Simulation summary

Compound  Symmetry  Theory  Remark  Magnetic moment [μB per atom]
rubidium indium antimonide (RbInSb)  C2/m  r2SCAN+rVV10  -  0.00
calcium metatantalate (CaTa2O6)  Pm-3  r2SCAN+rVV10  -  0.00
zirconium vanadium carbide (ZrV3C)  Pnma  r2SCAN meta-GGA  -  0.00
lithium vanadium oxide (Li2VO3)  Cmcm  r2SCAN+U  the magnetic order is undecided  0.00
calcium lanthanum titanium oxide (CaLa2TiO6)  P2_1/c  HSE06 hybrid DFT  -  0.00
Ruddlesden-Popper distrontium titanate  I4/mmm  r2SCAN+U+rVV10  -  0.00
barium magnesium titanium oxide (Ba2MgTi3O9)  P4/mmm  r2SCAN+rVV10  -  0.00
lanthanum lutetium gallium oxide (La24LuGa7O48)  Cm  r2SCANh  -  0.00
yttrium telluride (Y3Te4)  Pbam  r2SCAN+rVV10  -  0.00
thallium magnesium sulfide (Tl2Mg2S5)  P-3m1  r2SCAN+rVV10  -  0.00
lutetium rhodium germanide (LuRhGe2)  Immm  r2SCAN+rVV10  -  0.00
YTa(AsO4)2(SO4)  Cc  r2SCAN meta-GGA  -  0.00
Nd3Pt4Zn4  Immm  r2SCAN meta-GGA  4f moments left out  0.00
WSb2O6  Fmm2  r2SCAN+rVV10  -  0.00
cesium actinium mercury telluride (CsAcHgTe3)  Cmcm  r2SCAN+rVV10  -  0.00
Ca-Pd-Ga compound Ca2Pd2Ga  Fdd2  r2SCAN meta-GGA  -  0.00
BaCuTe2  P4/nmm  r2SCAN+rVV10  -  0.00
La12Ni6Ag  Im-3  r2SCAN meta-GGA  -  0.00
Tm-Fe-Al compound TmFe2Al  Pmma  r2SCAN meta-GGA  4f moments left out; the magnetic order is undecided  1.06
cerium thorium silicide (CeThSi4)  I-4m2  r2SCAN meta-GGA  the magnetic order is undecided  0.00
Tl4P2O7  P-3m1  r2SCAN+rVV10  -  0.00
Ca-Pd compound Ca6Pd5  Immm  r2SCAN meta-GGA  -  0.00
EuCuH3  Pm-3m  r2SCAN meta-GGA  -  1.39
Er4C2O  R-3m  r2SCAN+D4  4f moments left out  0.00